DFT results

Q: What does r2SCAN give for trigonal ordered Hf₀.₂₅Ti₀.₇₅Mn₂ (P3m1, trigonal)?
A: The largest spin moment within a sphere is 2.98 μB.

Task: estimate the r2SCAN result for orthorhombic Mo₂CoNi intermetallic (Pmm2, orthorhombic).
Answer: largest spin moment within a sphere 1.28 μB

Q: What does r2SCAN give for Y4MgZn (P4/mmm)?
A: The largest spin moment within a sphere is 0.30 μB.

Task: estimate the r2SCAN result for monoclinic Zr₂Cr₄Si₃C₃ (C2/c, monoclinic).
Answer: largest spin moment within a sphere 1.23 μB and best other order less best altermagnet -44 meV per magnetic atom

Q: What does r2SCAN give for tetragonal Nb₂CoIr₉ intermetallic (P4/mmm, tetragonal)?
A: The largest spin moment within a sphere is 2.24 μB.

Q: What does r²SCAN+U+rVV10 give for orthorhombic Na₂VBr₂Cl₂ (Cmmm, orthorhombic)?
A: The largest spin moment within a sphere is 2.52 μB.

Q: What does r2SCAN give for tetragonal NiAlIO₆ (P4₂nm, tetragonal)?
A: The largest spin moment within a sphere is 1.64 μB and the best other order less best altermagnet is -17 meV per magnetic atom.

Task: estimate the r2SCAN result for orthorhombic barium indium silicide (Ba₆InSi₂) (Immm, orthorhombic).
Answer: largest spin moment within a sphere 0.33 μB

Q: What does r2SCAN give for Y6Fe2Pd (Immm)?
A: The largest spin moment within a sphere is 2.46 μB.

Q: What does r2SCAN give for orthorhombic Ti₆VZn₅ intermetallic (Cmmm, orthorhombic)?
A: The largest spin moment within a sphere is 1.81 μB.

Task: estimate the r2SCAN result for hexagonal La₆FeIn₂ intermetallic (P6̄2m, hexagonal).
Answer: largest spin moment within a sphere 2.69 μB

Q: What does r²SCAN+rVV10 give for monoclinic potassium lithium plutonium selenide (K₂Li₂PuSe₄) (C2/m, monoclinic)?
A: The largest spin moment within a sphere is 4.22 μB.